Computed values

C2H6Cl5SeTa [Cmc21], +3.38% shear strain between [001] and [100] by HSE06+D3(BJ) → calculated band gap 3.25 eV
niobium dioxide [C2/m] by hybrid DFT (HSE06) (remark: doubtful) → calculated band gap 0.49 eV [experimental value: NbO2 (I41/a): band gap = 0.88 eV]
Cs3Tl2GaO6 [C2/m] by revPBE0 → calculated band gap 3.13 eV
Pb4ZnS4Se [R3m] by hybrid DFT (HSE06) → calculated band gap 1.00 eV
gray As [R-3m], +4.5% uniaxial strain along [11-20], other dimensions held by HSE06+D3(BJ) → calculated band gap 0.00 eV [experimental value: unstrained As (amorphous): band gap = 1.18 eV (300 K)]
CdHgSSe [P3m1], -2.4% biaxial strain in the (0001) plane by hybrid DFT (HSE06) → calculated band gap 0.69 eV
LaY3Ag4O4 [I4mm] by optPBE-vdW → calculated band gap 0.00 eV
HfZr2Ti2O10 [R3m], at 10 GPa by DFT (PBEsol) → calculated band gap 1.86 eV